C12H13ClO in Cc was studied in HSE06, where its computed band gap equals 3.80 eV.